Computed values

## reduced-density amorphous InGaZnO4 (ρ = 5.53 g cm⁻³), In atom (neighbours O at 2.10, 2.11, 2.14 and 2.15 Å; H at 1.86 Å; nearest metal Zn at 3.03 Å; 1.86 Å from the defect) at interstitial H (charge -1; as H on metal; nearest metals In at 1.9 Å, In at 2.3 Å, Ga at 3.2 Å, In at 3.2 Å and In at 3.3 Å)
HSE06 ΔSCF on r²SCAN geometries results
remark: not checked against measurements; a learned potential made the glass; usually not the lowest form at this charge; without the cell's charged background, about 0.2 eV higher per unit of positive charge
In 3d XPS binding energy shift vs. the mean over In atoms in the defect-free film: -0.73 eV